Simulation summary

1. InRh₅Sc₆ in Immm, no. 71: r2SCAN lightness (L*) 67, color coordinate a* 11, yellowness (b*) 8, chroma in the CIE L*a*b* colour space 14
2. ordered Sn₃AsTe₀.₅Se₁.₅ in C2/m, no. 12: r²SCAN+rVV10 lightness (L*) 87, color coordinate a* -1, yellowness (b*) 3, chroma in the CIE L*a*b* colour space 3
3. Nb₂La₃P₂N₄ in I4/mmm, no. 139: r2SCAN lightness (L*) 70, color coordinate a* 1, yellowness (b*) 3, chroma in the CIE L*a*b* colour space 3
4. InFeY₂ in P4/mmm, no. 123: r2SCAN lightness (L*) 75, color coordinate a* -2, yellowness (b*) -3, chroma in the CIE L*a*b* colour space 3
5. CoLaAsN in P4/nmm, no. 129: r2SCAN lightness (L*) 65, color coordinate a* -3, yellowness (b*) -3, chroma in the CIE L*a*b* colour space 4
6. CuMg₄Ba in Pmma, no. 51: r2SCAN lightness (L*) 86, color coordinate a* 0.00, yellowness (b*) 0.00, chroma in the CIE L*a*b* colour space 0.00
7. AuAg₃Ba₄ in Pmm2, no. 25: r2SCAN lightness (L*) 74, color coordinate a* 3, yellowness (b*) 2, chroma in the CIE L*a*b* colour space 4
8. In₂IrRh in Fm3̄m, no. 225: r2SCAN lightness (L*) 75, color coordinate a* 0.00, yellowness (b*) 5, chroma in the CIE L*a*b* colour space 5